{"formula": "hexagonal SrMg5", "sg": "P6/mmm, #191", "xc": "HSE06 hybrid DFT", "bulk modulus [GPa]": 30}